First-principles data

amorphous In-Ga-Zn oxide (In:Ga:Zn = 5:1:6), O atom (neighbours Zn at 2.00 Å (which has 5 O), Zn at 2.00 Å (4 O), Zn at 2.07 Å (4 O), In at 2.12 Å (3 O); 4.07 Å from the defect) at an O vacancy holding one H (charge 0; as H on metal; the missing O was bonded to 2 In and 2 Zn; nearest metals Zn at 1.9 Å, Zn at 2.1 Å, In at 2.1 Å, In at 2.3 Å and In at 3.7 Å); LAK on r2SCAN geometries (remark: not checked against measurements; a learned potential made the glass; this form is never the stable one in HSE06); A_iso(¹⁷O): -22.1 MHz; smallest-magnitude principal value of the ¹⁷O hyperfine tensor: -9.1 MHz; ¹⁷O hyperfine coupling A_yy (intermediate-magnitude principal value): -9.3 MHz; oxygen-17 principal hyperfine parameter A of largest magnitude: -47.7 MHz
amorphous ternary oxide containing indium and gallium in a mole ratio of 1 to 2, O atom (neighbours Ga at 1.86 Å (which has 3 O), Ga at 1.89 Å (4 O), Ga at 2.00 Å (4 O); 2.86 Å from the defect) at an O vacancy (charge +1; the missing O was bonded to 1 In and 2 Ga; nearest metals Ga at 1.5 Å, Ga at 2.1 Å, In at 2.2 Å, Ga at 3.4 Å and Ga at 3.4 Å); HSE06 on r2SCAN geometries (remark: not checked against measurements; a learned potential made the glass; this form is never the stable one in HSE06); A_iso(¹⁷O): -32.7 MHz; smallest-magnitude principal value of the ¹⁷O hyperfine tensor: -17.0 MHz; ¹⁷O hyperfine coupling A_yy (intermediate-magnitude principal value): -17.7 MHz; oxygen-17 principal hyperfine parameter A of largest magnitude: -63.4 MHz
amorphous In-Ga-Zn oxide (In:Ga:Zn = 3:2:1), O atom (neighbours Ga at 1.88 Å (which has 4 O), In at 2.30 Å (6 O), In at 2.36 Å (6 O), In at 2.54 Å (6 O); H at 2.13 Å; 2.13 Å from the defect) at interstitial H (charge 0; as H on metal; nearest metals Ga at 1.9 Å, In at 2.4 Å, In at 2.5 Å, In at 2.6 Å and Ga at 2.9 Å); LAK on r2SCAN geometries (remark: a learned potential made the glass; this form is never the stable one in HSE06); A_iso(¹⁷O): -45.0 MHz; smallest-magnitude principal value of the ¹⁷O hyperfine tensor: -12.0 MHz; ¹⁷O hyperfine coupling A_yy (intermediate-magnitude principal value): -13.0 MHz; oxygen-17 principal hyperfine parameter A of largest magnitude: -110 MHz
amorphous-phase InGaZnO4, O atom (neighbours Ga at 1.82 Å (which has 3 O), Ga at 1.84 Å (4 O), Zn at 1.99 Å (4 O); 3.09 Å from the defect) at an O vacancy (charge +1; the missing O was bonded to 1 In, 1 Ga and 2 Zn; nearest metals Ga at 1.9 Å, Zn at 2.0 Å, In at 2.5 Å, Zn at 2.6 Å and Zn at 3.3 Å); HSE06 on r2SCAN geometries (remark: not checked against measurements; a learned potential made the glass; it may ionize in a larger cell; this form is never the stable one in HSE06); A_iso(¹⁷O): -40.6 MHz; smallest-magnitude principal value of the ¹⁷O hyperfine tensor: -33.4 MHz; ¹⁷O hyperfine coupling A_yy (intermediate-magnitude principal value): -33.8 MHz; oxygen-17 principal hyperfine parameter A of largest magnitude: -54.6 MHz
amorphous Ga-Zn oxide (Ga:Zn = 2:1), O atom (neighbours Ga at 1.80 Å (which has 3 O), Zn at 1.98 Å (5 O), Zn at 1.98 Å (5 O); 2.04 Å from the defect) at an O vacancy holding one H (charge 0; as H on metal; the missing O was bonded to 2 Ga and 1 Zn; nearest metals Ga at 1.6 Å, Ga at 1.8 Å, Zn at 2.1 Å, Ga at 3.2 Å and Ga at 3.3 Å); DFT-r2SCAN (remark: not checked against measurements; a learned potential made the glass; this form is never the stable one in HSE06); A_iso(¹⁷O): -26.5 MHz; smallest-magnitude principal value of the ¹⁷O hyperfine tensor: -12.5 MHz; ¹⁷O hyperfine coupling A_yy (intermediate-magnitude principal value): -12.6 MHz; oxygen-17 principal hyperfine parameter A of largest magnitude: -54.5 MHz
amorphous In-Ga-Zn oxide (In:Ga:Zn = 1:3:2), O atom (neighbours Ga at 1.84 Å (which has 3 O), Zn at 1.94 Å (4 O), In at 2.07 Å (5 O); 2.95 Å from the defect) at an O vacancy holding one H (charge 0; as H on metal; the missing O was bonded to 3 Ga; nearest metals Ga at 1.8 Å, Ga at 1.8 Å, Ga at 2.0 Å, Ga at 3.5 Å and Zn at 3.5 Å); HSE06 on r2SCAN geometries (remark: not checked against measurements; a learned potential made the glass; it may ionize in a larger cell; this form is never the stable one in HSE06); A_iso(¹⁷O): -49.9 MHz; smallest-magnitude principal value of the ¹⁷O hyperfine tensor: -41.0 MHz; ¹⁷O hyperfine coupling A_yy (intermediate-magnitude principal value): -41.3 MHz; oxygen-17 principal hyperfine parameter A of largest magnitude: -67.2 MHz
amorphous ternary oxide containing indium and gallium in a mole ratio of 1 to 5, O atom (neighbours Ga at 1.81 Å (which has 4 O), Ga at 1.85 Å (4 O), In at 2.15 Å (5 O); 2.57 Å from the defect) at interstitial H (charge 0; as H on metal; nearest metals Ga at 2.2 Å, Ga at 2.9 Å, In at 3.1 Å, Ga at 3.3 Å and Ga at 3.3 Å); DFT-r2SCAN (remark: a learned potential made the glass; the structure isn't a minimum in HSE06; this form is never the stable one in HSE06); A_iso(¹⁷O): -19.0 MHz; smallest-magnitude principal value of the ¹⁷O hyperfine tensor: -9.8 MHz; ¹⁷O hyperfine coupling A_yy (intermediate-magnitude principal value): -10.2 MHz; oxygen-17 principal hyperfine parameter A of largest magnitude: -36.9 MHz
amorphous-phase Ga2O3, O atom (neighbours Ga at 1.89 Å (which has 4 O), Ga at 1.89 Å (4 O), Ga at 1.90 Å (3 O); 5.6 Å from the defect) at an O vacancy holding one H (charge 0; as H on metal; the missing O was bonded to 3 Ga; nearest metals Ga at 1.7 Å, Ga at 1.8 Å, Ga at 2.4 Å, Ga at 3.0 Å and Ga at 3.2 Å); DFT-r2SCAN (remark: not checked against measurements; a learned potential made the glass; this form is never the stable one in HSE06); A_iso(¹⁷O): -107 MHz; smallest-magnitude principal value of the ¹⁷O hyperfine tensor: -85.0 MHz; ¹⁷O hyperfine coupling A_yy (intermediate-magnitude principal value): -85.0 MHz; oxygen-17 principal hyperfine parameter A of largest magnitude: -152 MHz
amorphous ternary oxide containing gallium and zinc in a mole ratio of 1 to 2, O atom (neighbours Zn at 1.93 Å (which has 3 O), Zn at 1.93 Å (4 O), Zn at 1.99 Å (4 O), Zn at 2.27 Å (4 O); 2.51 Å from the defect) at interstitial H (charge 0; as H on metal; nearest metals Zn at 1.7 Å, Zn at 1.9 Å, Ga at 2.9 Å, Zn at 3.6 Å and Ga at 3.7 Å); LAK on r2SCAN geometries (remark: a learned potential made the glass; the structure isn't a minimum in HSE06; this form is never the stable one in HSE06); A_iso(¹⁷O): -35.5 MHz; smallest-magnitude principal value of the ¹⁷O hyperfine tensor: -14.9 MHz; ¹⁷O hyperfine coupling A_yy (intermediate-magnitude principal value): -15.6 MHz; oxygen-17 principal hyperfine parameter A of largest magnitude: -76.0 MHz
amorphous Ga-Zn oxide (Ga:Zn = 5:1), O atom (neighbours Ga at 1.87 Å (which has 3 O), Ga at 1.89 Å (5 O), Ga at 1.89 Å (5 O); 2.86 Å from the defect) at an O vacancy holding one H (charge 0; as H on metal; the missing O was bonded to 2 Ga and 1 Zn; nearest metals Ga at 1.6 Å, Ga at 1.8 Å, Zn at 2.2 Å, Ga at 2.9 Å and Ga at 3.1 Å); LAK on r2SCAN geometries (remark: not checked against measurements; a learned potential made the glass; it may ionize in a larger cell; this form is never the stable one in HSE06); A_iso(¹⁷O): -63.9 MHz; smallest-magnitude principal value of the ¹⁷O hyperfine tensor: -50.8 MHz; ¹⁷O hyperfine coupling A_yy (intermediate-magnitude principal value): -51.5 MHz; oxygen-17 principal hyperfine parameter A of largest magnitude: -89.4 MHz
amorphous oxide with a metal composition of In:Ga:Zn = 1:1:4, O atom (neighbours Zn at 2.02 Å (which has 3 O), In at 2.05 Å (4 O), In at 2.07 Å (5 O); 2.37 Å from the defect) at an O vacancy holding two H (charge +1; as two H on metals; the missing O was bonded to 1 In and 3 Zn; nearest metals Zn at 1.8 Å, Zn at 1.9 Å, Zn at 2.1 Å, In at 2.6 Å and Ga at 3.2 Å); HSE06 on r2SCAN geometries (remark: a learned potential made the glass; this form is never the stable one in HSE06); A_iso(¹⁷O): -46.2 MHz; smallest-magnitude principal value of the ¹⁷O hyperfine tensor: -29.6 MHz; ¹⁷O hyperfine coupling A_yy (intermediate-magnitude principal value): -29.9 MHz; oxygen-17 principal hyperfine parameter A of largest magnitude: -79.1 MHz
amorphous oxide with a metal composition of In:Ga:Zn = 3:1:1, O atom (neighbours In at 2.11 Å (which has 5 O), In at 2.14 Å (4 O), In at 2.18 Å (6 O); 3.23 Å from the defect) at an O vacancy (charge +1; the missing O was bonded to 4 In; nearest metals In at 1.9 Å, In at 2.1 Å, In at 2.3 Å, In at 2.8 Å and Zn at 3.8 Å); LAK on r2SCAN geometries (remark: not checked against measurements; a learned potential made the glass; the structure isn't a minimum in HSE06; this form is never the stable one in HSE06); A_iso(¹⁷O): -59.1 MHz; smallest-magnitude principal value of the ¹⁷O hyperfine tensor: -44.4 MHz; ¹⁷O hyperfine coupling A_yy (intermediate-magnitude principal value): -44.8 MHz; oxygen-17 principal hyperfine parameter A of largest magnitude: -88.2 MHz
amorphous oxide with a metal composition of In:Ga:Zn = 1:1:2, O atom (neighbours Zn at 1.90 Å (which has 4 O), Zn at 1.96 Å (4 O), In at 2.10 Å (5 O), Zn at 2.13 Å (4 O); 2.4 Å from the defect) at interstitial H (charge 0; as H on metal; nearest metals Zn at 1.7 Å, In at 2.2 Å, Zn at 2.4 Å, Zn at 2.6 Å and Zn at 3.2 Å); LAK on r2SCAN geometries (remark: a learned potential made the glass; the structure isn't a minimum in HSE06; this form is never the stable one in HSE06); A_iso(¹⁷O): -52.1 MHz; smallest-magnitude principal value of the ¹⁷O hyperfine tensor: -32.3 MHz; ¹⁷O hyperfine coupling A_yy (intermediate-magnitude principal value): -32.7 MHz; oxygen-17 principal hyperfine parameter A of largest magnitude: -91.3 MHz
amorphous In-Ga-Zn oxide (In:Ga:Zn = 2:1:1), O atom (neighbours Ga at 1.83 Å (which has 4 O), Zn at 1.92 Å (3 O), Zn at 1.97 Å (3 O); 3.11 Å from the defect) at an O vacancy (charge +1; the missing O was bonded to 3 In and 1 Zn; nearest metals Zn at 1.9 Å, In at 2.0 Å, In at 2.4 Å, In at 2.7 Å and Zn at 3.5 Å); LAK on r2SCAN geometries (remark: not checked against measurements; a learned potential made the glass; this form is never the stable one in HSE06); A_iso(¹⁷O): -40.4 MHz; smallest-magnitude principal value of the ¹⁷O hyperfine tensor: -31.4 MHz; ¹⁷O hyperfine coupling A_yy (intermediate-magnitude principal value): -31.5 MHz; oxygen-17 principal hyperfine parameter A of largest magnitude: -58.2 MHz
amorphous ternary oxide containing indium and zinc in a mole ratio of 1 to 5, O atom (neighbours Zn at 1.91 Å (which has 4 O), Zn at 1.92 Å (4 O), Zn at 1.92 Å (4 O); 2.51 Å from the defect) with the most spin in its sphere at interstitial H (charge 0; as H on metal; nearest metals Zn at 1.7 Å, Zn at 1.8 Å, Zn at 2.1 Å, Zn at 3.0 Å and Zn at 3.1 Å); LAK on r2SCAN geometries (remark: a learned potential made the glass; the structure isn't a minimum in HSE06; this form is never the stable one in HSE06); A_iso(¹⁷O): -28.0 MHz; smallest-magnitude principal value of the ¹⁷O hyperfine tensor: -3.2 MHz; ¹⁷O hyperfine coupling A_yy (intermediate-magnitude principal value): -3.7 MHz; oxygen-17 principal hyperfine parameter A of largest magnitude: -77.2 MHz
amorphous oxide with a metal composition of In:Ga:Zn = 1:4:1, O atom (neighbours Ga at 1.81 Å (which has 3 O), Ga at 1.93 Å (5 O), Zn at 2.07 Å (5 O), Ga at 2.28 Å (5 O); 3.01 Å from the defect) at an O vacancy (charge +1; the missing O was bonded to 2 Ga and 1 Zn; nearest metals Ga at 1.8 Å, Ga at 1.9 Å, Zn at 2.2 Å, Zn at 3.6 Å and Zn at 3.7 Å); DFT-r2SCAN (remark: not checked against measurements; a learned potential made the glass; this form is never the stable one in HSE06); A_iso(¹⁷O): -22.5 MHz; smallest-magnitude principal value of the ¹⁷O hyperfine tensor: -12.5 MHz; ¹⁷O hyperfine coupling A_yy (intermediate-magnitude principal value): -12.6 MHz; oxygen-17 principal hyperfine parameter A of largest magnitude: -42.5 MHz
amorphous ternary oxide containing gallium and zinc in a mole ratio of 1 to 1, O atom (neighbours Ga at 1.82 Å (which has 4 O), Ga at 1.83 Å (3 O), Zn at 2.19 Å (4 O); 1.87 Å from the defect) at an O vacancy holding one H (charge 0; as H on metal; the missing O was bonded to 1 Ga and 2 Zn; nearest metals Zn at 1.5 Å, Zn at 2.1 Å, Ga at 2.7 Å, Ga at 3.0 Å and Ga at 3.4 Å); HSE06 on r2SCAN geometries (remark: not checked against measurements; a learned potential made the glass; this form is never the stable one in HSE06); A_iso(¹⁷O): -39.0 MHz; smallest-magnitude principal value of the ¹⁷O hyperfine tensor: -26.2 MHz; ¹⁷O hyperfine coupling A_yy (intermediate-magnitude principal value): -26.9 MHz; oxygen-17 principal hyperfine parameter A of largest magnitude: -64.0 MHz
amorphous In2O3, O atom (neighbours In at 2.14 Å (which has 5 O), In at 2.14 Å (5 O), In at 2.22 Å (5 O); 2.38 Å from the defect) at an O vacancy (charge +1; the missing O was bonded to 4 In; nearest metals In at 1.9 Å, In at 2.2 Å, In at 2.2 Å, In at 2.7 Å and In at 4.0 Å); HSE06 on r2SCAN geometries (remark: not checked against measurements; a learned potential made the glass; it may ionize in a larger cell; this form is never the stable one in HSE06); A_iso(¹⁷O): -29.3 MHz; smallest-magnitude principal value of the ¹⁷O hyperfine tensor: -20.9 MHz; ¹⁷O hyperfine coupling A_yy (intermediate-magnitude principal value): -21.4 MHz; oxygen-17 principal hyperfine parameter A of largest magnitude: -45.6 MHz
amorphous Ga-Zn oxide (Ga:Zn = 1:5), O atom (neighbours Zn at 1.95 Å (which has 4 O), Zn at 2.02 Å (3 O), Zn at 2.05 Å (4 O), Zn at 2.08 Å (4 O); 3.32 Å from the defect) at an O vacancy (charge +1; the missing O was bonded to 4 Zn; nearest metals Zn at 1.8 Å, Zn at 2.0 Å, Zn at 2.2 Å, Zn at 2.7 Å and Zn at 3.6 Å); HSE06 on r2SCAN geometries (remark: not checked against measurements; a learned potential made the glass; this form is never the stable one in HSE06); A_iso(¹⁷O): -27.1 MHz; smallest-magnitude principal value of the ¹⁷O hyperfine tensor: -20.8 MHz; ¹⁷O hyperfine coupling A_yy (intermediate-magnitude principal value): -21.4 MHz; oxygen-17 principal hyperfine parameter A of largest magnitude: -39.1 MHz
amorphous In-Ga-Zn oxide (In:Ga:Zn = 4:1:1), O atom (neighbours Ga at 1.85 Å (which has 4 O), Zn at 2.00 Å (5 O), In at 2.24 Å (5 O); 2.35 Å from the defect) at an O vacancy holding one H (charge 0; as H on metal; the missing O was bonded to 3 In and 1 Ga; nearest metals In at 1.8 Å, In at 1.9 Å, In at 2.5 Å, In at 3.3 Å and In at 3.4 Å); LAK on r2SCAN geometries (remark: not checked against measurements; a learned potential made the glass; it may ionize in a larger cell; this form is never the stable one in HSE06); A_iso(¹⁷O): -62.4 MHz; smallest-magnitude principal value of the ¹⁷O hyperfine tensor: -51.1 MHz; ¹⁷O hyperfine coupling A_yy (intermediate-magnitude principal value): -51.3 MHz; oxygen-17 principal hyperfine parameter A of largest magnitude: -85.0 MHz
amorphous oxide with a metal composition of In:Ga:Zn = 2:3:1, O atom (neighbours Ga at 1.87 Å (which has 4 O), Ga at 1.88 Å (4 O), Zn at 2.03 Å (4 O); 2.4 Å from the defect) at interstitial H (charge 0; as H on metal; nearest metals Zn at 1.8 Å, Ga at 2.2 Å, In at 2.5 Å, Ga at 3.2 Å and Ga at 3.4 Å); LAK on r2SCAN geometries (remark: a learned potential made the glass; the structure isn't a minimum in HSE06; this form is never the stable one in HSE06); A_iso(¹⁷O): -25.2 MHz; smallest-magnitude principal value of the ¹⁷O hyperfine tensor: -16.2 MHz; ¹⁷O hyperfine coupling A_yy (intermediate-magnitude principal value): -16.8 MHz; oxygen-17 principal hyperfine parameter A of largest magnitude: -42.5 MHz
amorphous oxide with a metal composition of In:Ga:Zn = 1:3:6, O atom (neighbours Ga at 1.87 Å (which has 4 O), Ga at 1.90 Å (4 O), Zn at 2.05 Å (4 O), Zn at 2.19 Å (4 O); H at 2.22 Å; 2.22 Å from the defect) at interstitial H (charge 0; as H on metal; nearest metals Zn at 1.8 Å, Zn at 1.8 Å, Ga at 2.4 Å, Ga at 2.7 Å and Zn at 3.0 Å); HSE06 on r2SCAN geometries (remark: a learned potential made the glass; the structure isn't a minimum in HSE06; this form is never the stable one in HSE06); A_iso(¹⁷O): -42.0 MHz; smallest-magnitude principal value of the ¹⁷O hyperfine tensor: -28.5 MHz; ¹⁷O hyperfine coupling A_yy (intermediate-magnitude principal value): -28.5 MHz; oxygen-17 principal hyperfine parameter A of largest magnitude: -68.8 MHz
amorphous In-Zn oxide (In:Zn = 1:2), O atom (neighbours Zn at 1.91 Å (which has 4 O), Zn at 1.93 Å (4 O), In at 2.03 Å (4 O); 2.35 Å from the defect) at interstitial H (charge 0; as H on metal; nearest metals Zn at 1.8 Å, Zn at 1.8 Å, In at 3.0 Å, In at 3.1 Å and Zn at 3.2 Å); LAK on r2SCAN geometries (remark: a learned potential made the glass; the structure isn't a minimum in HSE06; this form is never the stable one in HSE06); A_iso(¹⁷O): -53.8 MHz; smallest-magnitude principal value of the ¹⁷O hyperfine tensor: -35.6 MHz; ¹⁷O hyperfine coupling A_yy (intermediate-magnitude principal value): -35.8 MHz; oxygen-17 principal hyperfine parameter A of largest magnitude: -90.0 MHz
amorphous ternary oxide containing indium and zinc in a mole ratio of 5 to 1, O atom (neighbours Zn at 2.02 Å (which has 4 O), In at 2.21 Å (6 O), In at 2.22 Å (6 O), In at 2.22 Å (6 O); 2.7 Å from the defect) at an O vacancy holding two H (charge +1; as two H on metals; the missing O was bonded to 3 In; nearest metals In at 2.1 Å, In at 2.1 Å, In at 2.2 Å, Zn at 3.3 Å and Zn at 3.4 Å); LAK on r2SCAN geometries (remark: a learned potential made the glass; the structure isn't a minimum in HSE06; this form is never the stable one in HSE06); A_iso(¹⁷O): -29.6 MHz; smallest-magnitude principal value of the ¹⁷O hyperfine tensor: -14.8 MHz; ¹⁷O hyperfine coupling A_yy (intermediate-magnitude principal value): -15.1 MHz; oxygen-17 principal hyperfine parameter A of largest magnitude: -58.8 MHz